Calculated properties

revTPSS predicts that HfZr3Se7S [C2, monoclinic] (remark: doubtful: it includes the strain energy of another functional's geometry) has a mixing enthalpy with respect to C222 HfZr3S8 and C222 HfZr3Se8 of -0.666 meV per atom.

PET-OMAD-S (machine-learned potential) gives HfZr3Se4S4 [C2, monoclinic] a mixing enthalpy with respect to C222 HfZr3S8 and C222 HfZr3Se8 of 16.21 meV per atom.

LDA gives HfZr3Se2S6 [C2, monoclinic] (remark: doubtful: the cell and its end members may not have kept one structure) a mixing enthalpy with respect to C222 HfZr3S8 and C222 HfZr3Se8 of 11.09 meV per atom.